trigonal tellurium(0001) slab (#152), 6.0 Å thick film; r2SCAN meta-GGA (remark: doubtful: it includes the strain energy of another functional's geometry); surface energy σ: 0.3 J/m2
In2CTe (#160); DFT (PBEsol); electronic density of states near the Fermi level (within about 0.4 eV): 0.043 states/eV per atom
strontium disilicide, slab cut parallel to the (001) plane, approximately 8 Å thick, with Pb on the outermost Si sites; DFT (PBEsol); work function Φ: 3.7 eV
Na2TaNbO6 (C2), neutral Nb interstitial, 30-atom cell; DFT (PBEsol); total magnetic moment per cell: 1 μB; maximum atom-resolved spin moment: 0.540 μB
silicon monophosphide (#12); rVV10; lattice constant a: 15.73 Å; unit-cell parameter b: 3.568 Å; lattice constant c: 9.317 Å; volumetric mass density: 2.342 g/cm³; mean nearest-neighbour distance: 2.294 Å; β angle of the conventional unit cell: 106.1 deg; vs lab value: SiP (Cmc21): density 2.4 g/cm³ (powder)
PtGa, (110) film, about 10 Å thick; r2SCAN+SOC; electronic density of states near the Fermi level (within about 0.2 eV): 0.343 states/eV per atom
ellisite (Tl3AsS3) (#160); DFT (PBEsol) (remark: doubtful); ⟨ε_∞⟩: 11.37; direction-averaged n(0): 3.372
Sc4InN5 (I4/mmm), (110) surface, 4.5 Å film; r2SCAN meta-GGA; surface energy σ: 1.2 J/m2
zinc-blende GaP (F-43m), (110) surface, 3.9 Å film; DFT (PBE); surface energy σ: 0.6 J/m2; vs lab value: surface energy 1.9 J/m² (zinc-blende, (110) face)
Sc3MgC (#221); DFT (PBEsol); atomic volume: 19 Å³/atom
Mo2S3Te (Pmn21); rev-vdW-DF2; lattice constant a: 3.252 Å; unit-cell parameter b: 13.14 Å; lattice constant c: 5.593 Å
rock-salt hafnium(IV) carbide, point defect B_i×, Hf-rich case, periodic cell with 32 atoms; MACE-MPA-0 (machine-learned potential); defect formation energy: 2.5 eV
SrNiO2 (#63); DFT (PBEsol); electronic density of states near the Fermi level (within about 0.2 eV): 0.424 states/eV per atom; near-E_F spin polarization: -38.20 %; maximum atom-resolved spin moment: 0.322 μB
AlBAs2(110) slab (#12), 10.5 Å thick film; DFT-LDA; electronic density of states near the Fermi level (within about 0.2 eV): 0.326 states/eV per atom
In2GaAlSb4 (#25); DFT (PBE); formation energy per atom: -0.1 eV atom⁻¹
Cd4Te3Se (P63mc); bond-order (force field); atomic volume: 32 Å³/atom